formula, symmetry, case, theory, remark, result
"gallium zinc oxide (amorphous, 1 Ga per 1 Zn)", -, "Ga atom (bonded to 4 O; 3.85 Å from the defect) (the higher in coupling of 2 such) at an O vacancy (charge +2; the missing O was bonded to 1 Ga and 3 Zn; nearest metals Ga at 2.1 Å, Zn at 2.7 Å, Zn at 2.8 Å, Zn at 2.9 Å and Ga at 3.2 Å)", HSE06 on r²SCAN geometries, such values missed their lab check; a learned potential made the glass; includes a lasting rearrangement of the glass, ⁷¹Ga quadrupole coupling C_Q (eQV_zz/h) 18.8 MHz
carbon, "Fd-3m, cubic", "Cu_i, neutral, 1 unpaired electron", r²SCAN + T-matrix and Boltzmann transport, "this method missed its lab check; leaves out scattering by the defect's spin or reorientation; rough, as its electronic state depends on the k-points; rough, as an atom is too loosely held to be harmonic; the force constants are rough", "κ_lat(300 K) at a defect concentration of 1×10¹⁷ cm⁻³ 2310 W/m·K; kL (300 K, defect conc. 1e18 cm⁻³) 2100 W/m·K; 300 K lattice thermal conductivity at a defect density of 1E19 cm-3 1270 W/m·K; κph (T = 300 K, N_def = 1 × 10²⁰ cm⁻³) 408 W/m·K"
the reaction Mo(CO)6(g) + 4 Si2Cl6(g) → MoSi2(s) + 6 SiCl4(g) + 6 CO(g), -, -, ωB97M-V with measured sublimation enthalpies and rev-vdW-DF2's formation energy of the solid, this method missed its lab check, ΔHr at 298 K -0.08 eV
a-In–Ga–Zn–O with cation ratio In:Ga:Zn = 1:2:1, -, "O atom (bonded to 2 Ga and 1 Zn; 3.45 Å from the defect) at an O vacancy (charge +2; the missing O was bonded to 1 In, 1 Ga and 2 Zn; nearest metals Ga at 2.5 Å, In at 2.6 Å, Zn at 2.6 Å, Zn at 3.4 Å and Ga at 3.5 Å)", r²SCAN, "not checked against measurements; a learned potential made the glass; without the cell's charged background, about 0.2 eV higher per unit of positive charge; with the core hole its sign may differ", "ΔEB(O 1s, initial state) with respect to the pristine-film O average 0.35 eV; initial-state O 1s core-level shift (CLS) from the same atom's binding energy in the pristine structure 0.67 eV"
unpassivated β-Si3N4 (0001) surface, -, "etch step *NH2 + *NH → *N + NH3(g) (NH3 forming from NH2 and a neighbouring NH; once the site has reacted with 3 HBr), 1.50 nm² cell", transition-state theory on RPBE//r²SCAN+rVV10, "not checked against measurements; the initial surface may have a lower form; the surface is metastable, as it has a lower form", decadic logarithm of the rate coefficient in s⁻¹ for passage over the barrier at 25 °C -3.8; decadic logarithm of the rate coefficient in s⁻¹ for passage over the barrier at 250 °C 3.5; decadic logarithm of the rate coefficient in s⁻¹ for passage over the barrier at 600 °C 7.4
WC, P-6m2, "randomly placed Ti atoms on W sites, 2.9 per 100 lattice sites, or 6% of the W sites", GGA-PBEsol, -, typical spacing from one titanium atom to the closest other titanium atom 5.17 Å; typical shortest Ti–W distance for each Ti atom 2.80 Å; typical shortest Ti–C distance for each Ti atom 2.20 Å; typical spacing from one tungsten atom to the closest other tungsten atom 2.82 Å; typical shortest W–C distance for each W atom 2.17 Å; typical spacing from one carbon atom to the closest other carbon atom 2.81 Å
"SiH3Cl* → SiH2Cl* + H* on δ-Ni2Si(100) (b < a < c), Ni-terminated, 5.7 Cl nm⁻² precoverage", -, 1.05 nm² cell, rev-vdW-DF2, "the barrier may be too high, as the path starts above the reactants' lowest state", "dTS(Si-H), breaking bond 2.50 Å; imaginary frequency of the transition state (magnitude, rigid slab) 271 cm⁻¹; total net Bader charge of the adsorbed species in the TS geometry -0.09 e; ΔE_ZPE‡ for the forward reaction -0.03 eV"
HfSiO4, I41/amd, "La on Hf's site, net spin 2 μB at charge +1 and 1 μB at charge 0", HISS, this method missed its lab check, (1+/0) donor level above the valence band 0.76 eV; (1+/0) donor level below the conduction band 7.44 eV
zinc-blende GaAs, F-43m, "Nb on Ga's site, charge +1, 1 unpaired electron", HSE, "from a small supercell, whose images affect the defect strongly", Nb–As distance to the 4 nearest As neighbors 2.51 Å; longitudinal force constant ΦL(Nb–As) for the 4 As atoms nearest to Nb 8.8 eV/Å²
"Pca2₁ HfO2 with 6.25% Ho on cation sites, compensated by vacancies on 1.56% of O sites", -, "stress-free, one quasi-random Hf30Ho2O63 cell, single domain, axis 1 the long one and 3 along the polarization as counted from fluorite", r²SCAN+rVV10, not checked against measurements, 33 component of the piezoelectric stress tensor e -1.35 C m⁻²; 31 component of the piezoelectric stress tensor e -1.35 C m⁻²; 32 component of the piezoelectric stress tensor e -1.40 C m⁻²; 15 component of the piezoelectric stress tensor e -0.19 C m⁻²; 24 component of the piezoelectric stress tensor e 0.61 C m⁻²
hydroxyl-covered wurtzite-type ZnO(0001) bearing 5.6 bridge-bonded OH groups per square nanometer, -, "surface Zn atom (bonded to 4 O, and to Cl of the adsorbate; 1.2 Å below the adsorbate-free surface's top heavy atom; one of 2 alike) beside reacted Cl2 (split into Cl (on Zn) and Cl (on O and Zn)), coverage 0.92 per nm²", PBEsol ΔSCF on r²SCAN+rVV10 geometries, "its lab check passed, but had no case like this; the slab has an unscreened polarization field; the slab's own field lowers the top's lines by roughly 0.2 eV against the substrate's; other products may be lower", Zn 2p3/2 binding energy shift relative to the substrate peak 0.15 eV
Ir(111) (clean surface), -, "ordered monolayer of the phosphonic acid C12H27O3P (R-PO(OH)2 → RPO3* + H2, R = dodecyl)", optB88-vdW on rev-vdW-DF2 geometries, "not checked against measurements; a thicker slab probably binds a little more strongly; a small difference, which magnifies errors", "reaction energy ΔEr per molecule inserted into the monolayer (from 3.93 to 4.49 molecules/nm², negative if downhill) -2.7 eV; reaction energy ΔEr per molecule inserted into the monolayer (from 4.49 to 5.24 molecules/nm², negative if downhill) -1.8 eV"
Ru(cod)(CO)3 adsorbed on Ru(0001) precovered with 7.5 NH per nm², -, "1.59 nm² cell, cod: 1,5-cyclooctadiene", rev-vdW-DF2, this method missed its lab check on clean surfaces; it may split as it lands; a ligand is bound by another atom than usual; the layer has a lower arrangement that the search missed, adsorption energy relative to that on the clean surface (positive = destabilized) 0.94 eV
In2O3 with an amorphous structure, -, "In atom (bonded to 6 O at 2.09 to 2.39 Å), defect-free, quenched sample 5", r²SCAN, "such values missed their lab check, which had only other elements; a learned potential made the glass", C_Q(¹¹⁵In) -193 MHz; quadrupolar asymmetry parameter ηQ 0.83
"bare Ge(100), with buckled dimers (p(2×2))", -, "I atom (bonded to Hf) of intact adsorbed HfI4, coverage 0.78 per nm²", PBEsol ΔSCF on r²SCAN+rVV10 geometries, "its lab check passed, but had no case like this; less sure, as electrons probably drifted into a level that the hole pulls down; a charge-transfer final state, so the main line may lie higher", binding energy Eb of the iodine 3d5/2 level with respect to the vacuum level of the surface without adsorbates (calibrated to one measured line) 624.51 eV
adsorbate-free Cu (111) facet, -, "intact adsorbed Ti(OiPr)4, coverage 0.67 per nm²", r²SCAN on r²SCAN+rVV10 geometries, -, adsorbate-modified work function 3.05 eV
the reaction AlH2(N(CH3)2)* → AlH(N(CH3)2)* + H* on Al-terminated Ni2Al3(10-11), -, -, harmonic transition-state theory on r²SCAN+rVV10//rev-vdW-DF2, the same calculation in rev-vdW-DF2 missed its lab check on barriers, "log10 kf(200 °C) in s⁻¹ 7.7; log10 kf(300 °C) in s⁻¹ 8.7; log10 kf(400 °C) in s⁻¹ 9.4; log₁₀(k_−1/s⁻¹), reverse step, per site with θ = 1 for each reacting adsorbate, T = 300 °C 8.5; log10 of the probability of reaction per surface impingement from the gas at 300 °C 0.0"
the reaction Mo(C6H6)2* → Mo(cyclo[CCHCHCHCHCH])(C6H6)* + H* on Mo(110) precovered with 9.1 CO per nm², -, 1.75 nm² cell, rev-vdW-DF2, "the barrier may be too low, as DFT didn't follow the whole path; DFT didn't follow the whole path", "dTS(C-H), breaking bond 2.32 Å; imaginary frequency of the transition state (magnitude, rigid slab) 395 cm⁻¹; total net Bader charge of the adsorbed species in the TS geometry 0.18 e; ΔE_ZPE‡ for the forward reaction -0.16 eV"
gaseous GeOBr, -, name: bromooxogermanium, G0W0@ωB97X-D3(BJ)//ωB97X-D3(BJ), not checked against measurements, "binding energy of occupied level 1 counted down from the HOMO, degenerate levels counted once 10.3 eV; binding energy of occupied level 2 counted down from the HOMO, degenerate levels counted once 10.9 eV; binding energy of occupied level 3 counted down from the HOMO, degenerate levels counted once 11.3 eV; binding energy of occupied level 4 counted down from the HOMO, degenerate levels counted once 11.5 eV; binding energy of occupied level 5 counted down from the HOMO, degenerate levels counted once 12.0 eV; binding energy of occupied level 6 counted down from the HOMO, degenerate levels counted once 12.1 eV"
"indium gallium oxide (amorphous, 1 In per 5 Ga)", -, "Ga atom (bonded to 4 O at 1.80 to 1.88 Å), defect-free, quenched sample 6", HSE06 on r²SCAN geometries, such values missed their lab check; a learned potential made the glass, ⁷¹Ga quadrupole coupling C_Q (eQV_zz/h) -16.3 MHz
silicon cluster Si(SiH3)(OH)2-H: Si-H cleavage by aqueous F⁻ with NH4⁺, -, "3 further explicit waters, etchant at 1 mol/L, its parts already together, associative path", LC-ωPBE-D3(BJ)/SMD//B3LYP-D4, this method missed its lab check; the change with temperature is unreliable, log10(k_Eyring/s⁻¹) per bond at 80 °C with 1 mol/L pre-associated etchant 0.7
a-In–Ga–Zn–O with cation ratio In:Ga:Zn = 5:1:3, -, "O atom (bonded to 3 In and 1 Zn; to 3 In without the defect; 3.63 Å from the defect) at an O vacancy with one H 3.7 Å away (charge +1; as H on metal; the missing O was bonded to 3 In and 1 Zn; the metals nearest to the vacant site are Zn at 1.6 Å, In at 2.1 Å, In at 2.6 Å, Zn at 3.0 Å and In at 3.0 Å)", LAK on r²SCAN geometries, such values missed their lab check; a learned potential made the glass, oxygen-17 quadrupolar coupling C_Q 3.04 MHz
a-In–Ga–Zn–O with cation ratio In:Ga:Zn = 1:4:1, -, "O atom (neighbours Ga at 1.81 Å (which has 4 O), Ga at 1.89 Å (6 O), Zn at 2.05 Å (5 O)), defect-free, quenched sample 8, 1 eV broadening, energy scale calibrated to ZnO's measured peak", LAK with a full core hole on r²SCAN geometries, such values missed their lab check; a learned potential made the glass, "rising-edge energy at 0.25 Mb in the O K-edge absorption spectrum 532.47 eV; O K-edge XAS intensity-weighted average energy (IWAE, 528–548 eV) 539.05 eV; energy of the 1st of 3 peaks in the oxygen K-edge X-ray absorption spectrum 534.9 eV; O K-edge absorption peak energy (2nd of 3 peaks) 540.9 eV; energy of the 3rd of 3 absorption maxima at the oxygen K edge 544.1 eV"
bare monoclinic HfO2(001), -, "ordered monolayer of the sulfonic acid C6H6O3S (R-SO3H → RSO3* + H*, R = phenyl, H* on a surface anion), 2.53 molecules per nm², 2 per cell", optB88-vdW on rev-vdW-DF2 geometries, not checked against measurements; the surface may rebuild to a lower form; includes a rearrangement of the surface, "ΔE_rxn per molecule (vs uncoated surface + gas, negative if favourable) -3.34 eV"
interstitial hydrogen near the interface between amorphous Y2O3 and the underlying amorphous SiO2, -, "1.3 Å into the amorphous SiO2 from interface 1, bonded to 1 O at charge +1, bonded to 1 Si at charge -1", HSE, one site in one model; includes a wider rearrangement of the stack; not converged with the cell's size; this method missed its lab check, U_eff (q = 0) -4.80 eV
Zr on Si's site near the interface of Hf0.5Zr0.5O2/SiO2 on Si(001), -, "0.4 Å into the amorphous SiO2 from interface 3, the second interface of SiO2 with Hf0.5Zr0.5O2, at a site bonded to 4 O", HISS, one site in one model; shallow levels aren't counted, stable charge state throughout the Si band gap 0.00 e
A-lanthanum oxide, -, "nearest-neighbor O_i–Al_La pair, charge +1, spin 1/2, about C1 symmetry, nucleus: O with 1 Al at 1.83 Å and 3 La at 2.49 to 2.58 Å, 2.4 Å from the atom with the most spin", HSE, -, ¹⁷O isotropic hyperfine coupling constant -23.4 MHz; ¹⁷O dipolar hyperfine coupling T (A∥ = a_iso + 2T) -18.3 MHz; oxygen-17 quadrupole coupling constant (QCC) -1.50 MHz; electric field gradient asymmetry parameter 0.67; spin density integrated over the atom's Voronoi cell 0.107 electrons; l = 0 projected spin population in the atom's PAW sphere 0.004 electrons
CH2CHO(ads) → CH2CO(ads) + H(ads) on the Pt(111) surface, -, -, optB88-vdW//rev-vdW-DF2, the same calculation in rev-vdW-DF2 missed its lab check, forward activation barrier from the adsorbed reactant 0.38 eV
amorphous-phase Zr2Al2O7, -, "one N2 molecule, at one cell's bottleneck, in a ring of 3 Al, 2 Zr and 5 O atoms, centred 1.45 Å from the nearest atom of the undisturbed glass, closest contact N to O 2.20 Å", r²SCAN on r²SCAN+rVV10 geometries, "not checked against measurements; a learned potential made the glass; bonds of the glass change; for the intact gas, which may also react with the glass; a lower path may be missing", "permeation activation energy EP (maximum along the most favorable pathway through the glass, measured from the free gas) 5.35 eV; energy barrier for diffusion along the easiest path through the glass (highest point minus lowest-energy site) 4.06 eV"
transition state of the gas-phase abstraction WH2Cp2 + Br → WHCp2 + HBr, -, doublet path, ωB97X-D3(BJ), -, breaking tungsten–hydrogen bond distance 1.86 Å; MBO(W–H) for the breaking bond 0.49; d(Br–H) of the forming bond 1.87 Å; Mayer bond order (MBO) of the Br–H bond being formed 0.38
wz-BeO with a cation-site Zn concentration of 25%, -, "stress-free, one quasi-random Be36Zn12O48 cell", r²SCAN+rVV10, -, ECN of Be 3.9; mean bond length of beryllium atoms 1.665 Å; ECN of Zn 4.0; mean bond length of zinc atoms 1.924 Å; ECN of O 3.5; mean bond length of oxygen atoms 1.690 Å
a single Sn adatom at a close-packed step of Au(100), -, -, RPBE, -, E_step − E_terrace (adatom at the lower step edge) 0.038 eV